According to r2SCAN, MgZnS2 (space group I-42d) has a volume of 21.1 Å³/atom.
According to HISS, ordered Ba₀.₇₅Ca₀.₂₅ (space group Fm3̄m) has a density of states within about 0.4 eV of the Fermi level of 1.269 states/eV per atom.